First-principles data

## ScAlGa2N4 (space group Pm)
PET-OMat-S (machine-learned potential) results
bulk modulus: 161 GPa

## Ba3Fe2O6 (space group I4/mmm)
rigid-ion Morse (force field) results
bulk modulus: 96 GPa